[HISS] In-site Al with added F close to the a-HfO2/a-In2O3 interface, a-In2O3 side of interface 1, d = 0.3 Å (remark: one site in one model; shallow levels aren't counted; the passivant doesn't stay bonded at the defect; includes a wider rearrangement of the stack; its depth differs with its charge): equilibrium trap charge state with E_F at E_v of a-In2O3 = 1 e, equilibrium charge state at E_F = E_C in a-In2O3 = -1 e